Computed values

Formula & Case & Method & Remark & E$_{TS}$ relative to the separated reactants [eV] & TS energy on the inhibited surface relative to that on the uninhibited surface, each at its best site [eV] \\
\hline
a-HfO$_{2}$ (6.7 OH/nm²) & reaction O-H* + Hf(NEtMe)4 → O-Hf(NEtMe)3* + HNEtMe (Hf(NEtMe)4 = tetrakis(ethylmethylamido)hafnium) at a full inhibitor layer of bis(dimethylamino)dimethylsilane (bound by SiMe2(NMe2)2 + H* → SiC4H12N* + C2H7N; 1.7 per nm²), A = 1.19 nm² per cell & HSE06-D3(BJ)//r2SCAN+rVV10 & not checked against measurements; a surface atom is drawn up, over an unknown barrier; an unconfirmed saddle; one patch of a glass that a learned potential made & 0.68 & 2.87 \\